At the transition-state theory on HSE06-D3(BJ)//r2SCAN+rVV10 level, the etch step (*Si)3SiH + HF(g) + H2O(g) → (*Si)3SiF + H2(g) + H2O(g) (HF replacing H, with H2O as the proton's relay) on Si(111), with one H on each top Si atom (1.15 nm² cell) (remark: r2SCAN+rVV10 missed its lab check on barriers) shows a log10 of the rate constant of crossing the barrier in s⁻¹ (from the adsorbed state, 25 °C) of -10.1, a log10 of the rate constant of crossing the barrier in s⁻¹ (from the adsorbed state, 250 °C) of -1.3 and a log10 of the rate constant of crossing the barrier in s⁻¹ (from the adsorbed state, 600 °C) of 3.2.
According to transition-state theory on rev-vdW-DF2//r2SCAN+rVV10, the etch step (*O)3SiF + HF(g) + HF(g) → (*O)2SiF2 + *OH + HF(g) (HF breaking the Si-O back bond, with a second HF as the proton's relay) on SiO2(101) (α-cristobalite, 4.9 F/nm²) (periodic slab with a lateral area of 1.63 nm²) (remark: r2SCAN+rVV10 missed its lab check on barriers) has a log10 of the rate constant of crossing the barrier in s⁻¹ (from the adsorbed state, 25 °C) of -2.1, a log10 of the rate constant of crossing the barrier in s⁻¹ (from the adsorbed state, 250 °C) of 3.5 and a log10 of the rate constant of crossing the barrier in s⁻¹ (from the adsorbed state, 600 °C) of 6.3.
At the transition-state theory on HSE06-D3(BJ)//r2SCAN+rVV10 level, the reaction CH3* + H* → CH4(g) (recombinative desorption) at two neighbouring top atoms (Si-CH3 and Ge-H) on otherwise H-saturated Si(111) (1.15 nm² slab cell) (remark: r2SCAN+rVV10 missed its lab check on barriers; a state with two lone dangling bonds may have a lower, spin-polarized form) shows a log10 of the rate constant of crossing the barrier in s⁻¹ (400 °C) of -7.6, a log10 of the rate constant of crossing the barrier in s⁻¹ (600 °C) of -2.8, a log10 of the rate constant of crossing the barrier in s⁻¹ (800 °C) of 0.2 and a log10 of the rate constant of crossing the barrier in s⁻¹ (1000 °C) of 2.3.